Calculated properties

Calculations on NaMgP (P63/mmc) with HSE06 hybrid DFT yield an E_f of -0.57 eV/atom.